First-principles data

r²SCAN on HSE06 geometries gives a Nb dopant on a Ga site in wurtzite gallium(III) nitride (charge 0, spin 1, about C3v symmetry, nucleus: Ga with 4 N at 1.93 to 1.96 Å, 3.32 Å from the atom with the most spin, mean of 3 alike) (remark: the isotropic part lacks core polarization; in a test radical the isotropic part was over 25% off the all-electron value) a gallium-69 contact hyperfine constant of 43.0 MHz and a b(⁶⁹Ga) (axial hf term, A∥ = a + 2b) of 1.57 MHz. DD-PBE0 on HSE06 geometries predicts that the Li-F pair (Li_Ga–F_O) in β-gallium(III) oxide (charge +1, spin 1, on the Ga site with 4 O at a mean 1.84 Å and the O site with 3 Ga at a mean 1.91 Å, about Cs symmetry, nucleus: Ga with 4 O at 1.83 to 1.86 Å, 3.27 Å from the atom with the most spin) (remark: the isotropic part lacks core polarization) has a gallium-69 contact hyperfine constant of -18.0 MHz and a b(⁶⁹Ga) (axial hf term, A∥ = a + 2b) of 0.41 MHz.